compound; symmetry; case; functional; remark; result
cubic CsKSnCl6; F-43m; -; DFT-PBEsol; doubtful; hole effective mass (harmonic mean over directions) 1.518 m₀
trigonal In2Ga3AlN6; P3m1; lead dopant on an indium site (site 2 of 2), 1 in every 8 substituted; PBE+D3(BJ); doubtful: it includes the strain energy of another functional's geometry; substitution energy E_sub 2.1 eV
In2Al2P3Bi; Pm; neutral Bi-on-In antisite (next to 1 Bi and 3 P), 32-atom cell; DFT-r2SCAN; -; "calculated largest gap near EF 0.503 eV; calculated energy gap between occupied and unoccupied states 0.503 eV"
rock salt InN; -; -; PW91; -; near-Fermi-level density of states (DOS, window half-width ≈ 0.4 eV) 0.022 states/eV per atom